Calculated properties

BiIn8 (space group I4/mmm)
functional: DFT (r2SCAN)
wavelength of the reflectance dip: 480 nm
reflectance at the dip: 82 %

CrHfO6Ta (space group P42nm)
functional: r²SCAN+U shifted to the HSE06 gap
RI at 589 nm (polarization ⊥ c): 2.14
index of refraction along c at a wavelength of 589 nm: 2.26

type IV GdKO12P4
functional: DFT (r2SCAN)
average net Bader charge per K atom: 0.91 e
average net Bader charge per Gd atom: 2.36 e
average net Bader charge per P atom: 3.87 e
average net Bader charge per O atom: -1.56 e

P2Se3SiY6 (space group C2/m)
functional: DFT (r2SCAN)
nearest-neighbour bond length d(Y–P): 2.79 Å
nearest-neighbour bond length d(Y–Si): 2.81 Å
nearest-neighbour bond length d(Y–Se): 2.94 Å